| compound | space group | case | method | remark | result |
|---|---|---|---|---|---|
| Ca5Zr4O13 (Ruddlesden-Popper) | - | SG Cmc21, stress = 0, ideal RP axes a ≤ b | LDA | the same calculation in r2SCAN+rVV10 missed its lab check | soft-mode frequency along a 209 cm-1; soft-mode frequency along b 209 cm-1; soft-mode frequency along c 98 cm-1; soft-mode share of the ionic permittivity along a 0.11; soft-mode share of the ionic permittivity along b 0.11; soft-mode share of the ionic permittivity along c 0.29 |
| amorphous mixed oxide of indium, gallium and zinc in the atomic proportions 1:4:1 | - | Ga atom (bonded to 4 O at 1.82 to 1.88 Å) (the lower in coupling of 2 such), non-defective cell, melt-quench realization 8 | r2SCAN | such values missed their lab check; a learned potential made the glass | quadrupole coupling C_Q of ⁷¹Ga 11.4 MHz; field-gradient asymmetry η 0.81 |
| the reaction CH3C(N)NCH2O* + O* → CH3C(N)NCHO* + OH* on Cu(111) | - | - | r2SCAN+rVV10//rev-vdW-DF2 | the same calculation in rev-vdW-DF2 missed its lab check | activation barrier from the separately adsorbed reactants 1.05 eV |
| hafnium(IV) oxide | Pca21 | Si-C pair (SiHf–CO), charge -1, spin 1/2, on the O site with 4 Hf at a mean 2.18 Å, about C1 symmetry, nucleus: Hf with 6 O at 2.05 to 2.29 Å and 1 C at 2.42 Å, 2.42 Å from the atom with the most spin | DD-PBE0 on HSE06 geometries | this charge is never the stable one; the electron may be partly the host's own | net spin on the atom (in its Voronoi cell) 0.008 electrons |
| alpha-aluminum(III) oxide | R-3c | Zr-C pair (ZrAl–CAl), charge -1, spin 1/2, about C1 symmetry, nucleus: Al with 6 O at 1.81 to 2.04 Å, 3.13 Å from the atom with the most spin | PBEsol on HSE06 geometries | this charge is never the stable one | quadrupole coupling eQVzz/h of ²⁷Al 3.65 MHz; net spin on the atom (in its Voronoi cell) 0.008 electrons |
| isolated Na adatom on Rh(100) | - | - | r2SCAN+rVV10 | the program warned about an electronic state | distance to the nearest Rh atom (at the easiest hop's saddle) 2.85 Å; height above the clean surface's outermost atom (at the easiest hop's saddle) 2.49 Å; Bader charge (at the easiest hop's saddle) 0.85 e; magnitude of its Hirshfeld spin moment (at the easiest hop's saddle) 0.00 μB |
| Si0.5Ge0.5(100)-(2×1), with one Cl on each dimer atom | - | C atom (in C4H10AlO; bonded to 3 H and C; one of 2 alike) of reacted AlMe2(OiPr) (split into C4H10AlClO (with Cl from the slab, with no bond to the surface) and CH3 (on Ge)), coverage 0.82 per nm² | r2SCAN ΔSCF on r2SCAN+rVV10 geometries | not checked against measurements; one random arrangement of the alloy; other products may be lower | core-level C 1s binding-energy shift (relative to C bonded to 3 H and C in gaseous AlMe2(OiPr)) -0.79 eV; initial-state part of the C 1s shift (relative to C bonded to 3 H and C in gaseous AlMe2(OiPr)) 0.30 eV; final-state (screening) part of the C 1s shift (relative to C bonded to 3 H and C in gaseous AlMe2(OiPr)) -1.09 eV |
| Sn adatom on free-standing monolayer phosphorene | - | - | HSE06 | - | most stable charge with Fermi level in mid gap 0.00 e; highest stable charge 1 e; lowest stable charge 0.00 e |
| hexagonal SiC (4H, P6₃mc) with 3.0×10²¹ O atoms/cm³ occupying 6.25% of the Si positions | - | periodically repeated neutral dopants, k site coordinated by 4 C, r2SCAN lattice constants of the pristine host, site symmetry m, no SOC | HSE06 on r2SCAN geometries | not checked against measurements; the structure may be peculiar to so small a cell; another form is close in energy, and other methods may prefer it | shift of the conduction band edge on doping (aligned at the host's cores) 0.311 eV; spectral weight kept by the conduction band edge 83 %; share of the conduction band edge on O 1.3 % |
| gaseous Co(C2H5)Cl2I | - | - | r2SCAN-D4//ωB97X-D3(BJ) | spin-contaminated; a ground state's spin is unsure | energy of the quartet relative to the doublet -47.5 kJ/mol |
| zinc-blende indium monoantimonide | F-43m | Be at the In position (BeIn) | r2SCAN+rVV10 | - | Bader charge of the Be atom (defect charge -1) 1.46 e |
| GaN(0001), with three F for every four top Ga atoms | - | ligand transfer F* + SiHCl(CH3)2 → Cl* + SiHF(CH3)2, which hands Cl to a top Ga atom (originally bonded to 3 N and 3 F), 1.40 nm² cell | transition-state theory on r2SCAN+rVV10 | this method missed its lab check on barriers; a barrierless path may exist; a higher saddle may lie on the way; the polar slab has an unscreened field; the products lie above the transition state | log10 of the rate constant of crossing the barrier in s⁻¹ (from the adsorbed state, 150 °C) 6.8; log10 of the rate constant of crossing the barrier in s⁻¹ (from the adsorbed state, 250 °C) 7.8; log10 of the rate constant of crossing the barrier in s⁻¹ (from the adsorbed state, 350 °C) 8.5 |
| rock-salt magnesium monoxide | - | Mn at the Mg position (MnMg), charge 0, spin 5/2, about Oh symmetry, nucleus: Mg with 6 O at 2.06 to 2.11 Å, 4.22 Å from the atom with the most spin, mean of 6 alike | HSE06 | - | quadrupole coupling eQVzz/h of ²⁵Mg -1.89 MHz; field-gradient asymmetry η 0.00; net spin on the atom (in its Voronoi cell) 0.004 electrons; net s spin on the atom (in its PAW sphere) 0.001 electrons; net p spin on the atom (in its PAW sphere) 0.001 electrons |
| one H2 molecule on free-standing pristine monolayer 1H-MoS2 | - | - | rev-vdW-DF2 on r2SCAN+rVV10 geometries | r2SCAN+rVV10 missed its lab check on the few such cases measured; the gas bonds to the opening on its way, and may stay there; the molecule splits and forms again on the way; partly strain, at r2SCAN+rVV10's lattice constant | energy relative to the free gas (at the transition state for passing through) 4.36 eV |
| 4H-carborundum | - | Si-F pair (SiC–FC), 4H polytype, charge 0, spin 1/2, on the quasi-cubic site of C and the quasi-cubic site of C, about C1 symmetry, nucleus: C with 4 Si at 1.86 to 1.91 Å, 4.98 Å from the atom with the most spin | r2SCAN on HSE06 geometries | - | net spin on the atom (in its Voronoi cell) 0.048 electrons |
| amorphous In-Ga-Zn oxide (In:Ga:Zn = 3:1:2) | - | O atom (bonded to 2 In and 2 Zn; to 1 In and 3 Zn without the defect; 2.88 Å from the defect) at an O vacancy (charge +2; the missing O was bonded to 2 In, 1 Ga and 1 Zn; nearest metals In at 1.9 Å, Ga at 2.0 Å, In at 2.6 Å, In at 2.9 Å and Zn at 3.2 Å) | HSE06 on r2SCAN geometries | such values missed their lab check; a learned potential made the glass; includes a lasting rearrangement of the glass | quadrupole coupling C_Q of ¹⁷O -2.02 MHz |
| reaction AlH3(N(CH3)3)* → AlH2(N(CH3)3)* + H* on Al-terminated Al3Ta(110) precovered with 7.2 CH3 per nm² | - | periodic surface cell of 1.4 square nanometres | harmonic transition-state theory on r2SCAN+rVV10//rev-vdW-DF2 | the same calculation in rev-vdW-DF2 missed its lab check on clean surfaces' barriers; an adsorbed state may be short-lived; the layer has a lower arrangement that the search missed; only an estimate, as no saddle converged; may be too fast, as any rise to the separated fragments isn't counted | log10 of the forward rate constant in s⁻¹ (200 °C) 12.0; log10 of the forward rate constant in s⁻¹ (300 °C) 12.1; log10 of the forward rate constant in s⁻¹ (400 °C) 12.2 |
| β-Si3N4(0001) with surface densities of 6.0 nm⁻² for NH2 and 6.0 nm⁻² for NH | - | band of the scissor of NH2 bonded to Si (4 modes per cell) at the reacting site after the step N-H* + HfI4 → N-HfI3* + HI, slab model with a cell area of 1.5 nm² | r2SCAN+rVV10 | not checked against measurements; the product may have lower forms | infrared intensity (per cell, field normal to the surface) 74 km/mol |
| product complex of the gas-phase ligand exchange Hf(N(CH3)2)3Cp + Al(CH3)3 → Hf(N(CH3)2)2(CH3)Cp + Al(N(CH3)2)(CH3)2 | - | spin singlet | ωB97M-V//ωB97X-D3(BJ) | not checked against measurements | enthalpy at 298 K relative to the separated reactants -139.1 kJ/mol |
| amorphous InGaZnO4 with 6.9 × 10¹⁴ OH groups/cm² | - | reaction O-H* + Si2H6 → O-SiH3* + SiH4 (first ligand exchange), computational cell spanning 1.16 nm^2 | r2SCAN+rVV10 | one patch of a glass that a learned potential made; so low a frequency is only rough | lower bound on the transition state's imaginary frequency 198 cm-1 |
| near-interface Si dangling bond with three Si back-bonds at HfO2/Si(001) | - | 0.6 Å into the Si from interface 1, the upper (001) face of Si against HfO2, total charge 0, reaction: Si-F + H2O → Si-OH + HF | r2SCAN+rVV10 + transition-state theory with a kT/h prefactor | one path at one site in one model; the bonds that change differ from those named; an end point may not be fully relaxed; not checked against measurements | log10 of the zero-point-corrected forward rate per second (at 125 °C) 1.3; log10 of the zero-point-corrected forward rate per second (at 400 °C) 6.3 |
| Si(111), with one H on each top Si atom | - | etch step (*Si)2SiF2 + HF(g) + NH3(g) → (*Si)SiF3 + *SiH + NH3(g) (HF breaking the Si-Si back bond, with NH3 as the proton's relay; once the site has reacted with 1 HF), 1.15 nm² cell | HSE06-D3(BJ)//r2SCAN+rVV10 | r2SCAN+rVV10 missed its lab check on barriers | activation barrier (from the adsorbed state) 0.83 eV |
| antipolar orthorhombic (Pbca) ZrO2 | - | clamped to the polar phase's (011) plane at -1% biaxial strain, in its own lowest orientation | HSE06 on r2SCAN+rVV10 geometries | not checked against measurements | calculated band gap 5.5 eV |
| Ga-Zn-O in the amorphous phase (Ga:Zn at. ratio 5:1) | - | Ga atom (neighbours O at 1.86, 1.92, 1.92, 2.04 and 2.13 Å; nearest metal Ga at 3.01 Å; 4.83 Å from the defect) at an O vacancy with two H 2.3 and 2.4 Å away (charge +1; as H2; the missing O was bonded to 3 Ga; the metals nearest to the vacant site are Ga at 1.7 Å, Ga at 2.6 Å, Ga at 2.8 Å, Ga at 2.9 Å and Ga at 3.4 Å) | HSE06 on r2SCAN geometries | not checked against measurements; a learned potential made the glass; this method's Ga and In couplings were 30 to 70% too small in two measured radicals; the isotropic part lacks core polarization; this form is never the stable one in HSE06 | isotropic ⁶⁹Ga hyperfine coupling 60.2 MHz; principal ⁶⁹Ga hyperfine value (smallest in size) 58.2 MHz; principal ⁶⁹Ga hyperfine value (middle in size) 58.4 MHz; principal ⁶⁹Ga hyperfine value (largest in size) 64.1 MHz |
| Cu(hfac)(vtms) adsorbed on Al/Cu-terminated θ-CuAl2(101) | - | hfac: hexafluoroacetylacetonate, vtms: vinyltrimethylsilane, SiC5H12 | optB88-vdW//rev-vdW-DF2 | the same calculation in rev-vdW-DF2 missed its lab check on binding energies; some starts fell apart, so it may be short-lived | harmonic free energy of adsorption at 10 Pa (200 °C) -1.06 eV; harmonic free energy of adsorption at 10 Pa (300 °C) -0.76 eV; harmonic free energy of adsorption at 10 Pa (400 °C) -0.47 eV |
| HfZrO4 | Pc | W on Hf's site next to interstitial H, polar orthorhombic phase, Hf and Zr in alternate (001) planes, charge 0, C1 symmetry, local vibrational mode: the highest of 3, mainly a stretch of W-H | HSE06 at r2SCAN's lattice | - | harmonic wavenumber 2117 cm-1 |
| F-doped 2H-MoTe2 (P63/mmc) with 2.08% of Te sites substituted (5.4×10²⁰ cm⁻³) | - | bulk layered crystal, periodic neutral dopants, undoped r2SCAN+rVV10 lattice, site symmetry m, no SOC | r2SCAN on r2SCAN+rVV10 geometries | not checked against measurements; another form is close in energy, and other methods may prefer it; other states lie between the host-like edges | calculated change in the band gap on doping (between the host-like band edges) 0.013 eV |
| In-Ga-O in the amorphous phase (In:Ga at. ratio 1:1) | - | Ga atom (bonded to 5 O; to 4 O without the defect; 3.93 Å from the defect) at an O vacancy holding one H (charge -1; as H on metal; the missing O was bonded to 1 In and 2 Ga; nearest metals Ga at 2.0 Å, Ga at 2.2 Å, In at 2.3 Å, In at 2.8 Å and In at 3.5 Å) | r2SCAN | such values missed their lab check; a learned potential made the glass; metals trap two of the electrons, and in HSE06 such forms are almost never as stable as charge +1; includes a lasting rearrangement of the glass | quadrupole coupling C_Q of ⁷¹Ga -21.3 MHz; field-gradient asymmetry η 0.59 |
| Ni2Al3 | P-3m1 | Sb on Al's site, the lowest of the inequivalent sites, rich limits set by the pure elements or spontaneous vacancies, ignoring other compounds | RPBE on r2SCAN geometries | not checked against measurements | solution energy (Ni-rich, Sb from bulk Sb) -0.11 eV; solution energy (Al-rich, Sb from bulk Sb) 0.88 eV |
| In adatom at a close-packed Ir(100) step | - | - | transition-state theory on PBEsol with r2SCAN+rVV10's prefactor | the same calculation in r2SCAN+rVV10 missed its lab check on barriers | rate per path of descending the step by a hop (25 °C) 0.022 s⁻¹; rate per path of descending the step by a hop (100 °C) 16 s⁻¹; rate per path of descending the step by a hop (250 °C) 30000 s⁻¹; rate per path of descending the step by a hop (400 °C) 1.9e+06 s⁻¹ |
| In-Zn-O in the amorphous phase (In:Zn at. ratio 1:3) | - | O atom (of a hydroxyl; neighbours Zn at 2.07 Å (which has 5 O), Zn at 2.17 Å (4 O), In at 2.21 Å (5 O); H at 0.982 Å; 0.98 Å from the defect) at interstitial H (charge -1; as a hydroxyl; nearest metals In at 2.4 Å, In at 2.5 Å, Zn at 2.6 Å, Zn at 2.8 Å and In at 3.0 Å) | r2SCAN ΔSCF | a learned potential made the glass; it may ionize in a larger cell; metals trap two of the electrons, and in HSE06 such forms are almost never as stable as charge +1; without the cell's charged background, about 0.2 eV higher per unit of positive charge | core-level O 1s binding-energy shift (relative to its element's mean in the defect-free film) 1.05 eV |
| gaseous PtS | - | name: platinum monosulfide | binary-encounter-Bethe (BEB) theory on Hartree-Fock orbitals with an ωB97M-V threshold | not checked against measurements | total electron-impact ionization cross section at 10 eV 0.131 Å² |